[harmonic transition-state theory on r²SCAN+rVV10//rev-vdW-DF2] dissociation of Si3H8* into SiH3SiHSiH3* and H* on the Si-terminated CoSi2(111) surface precovered with 16.1 Si atoms/nm², 1.12 nm² cell (remark: the same calculation in rev-vdW-DF2 missed its lab check on clean surfaces' barriers): log10 of the forward rate coefficient in s⁻¹ at 200 °C = 8.3, log10 of the forward rate coefficient in s⁻¹ at 300 °C = 9.0, log10 of the forward rate coefficient in s⁻¹ at 400 °C = 9.5, log₁₀(k_−1/s⁻¹), reverse step, per site with θ = 1 for each reacting adsorbate, T = 300 °C = -0.9, log10 γ at 300 °C, γ = reaction probability per gas-surface collision = -3.6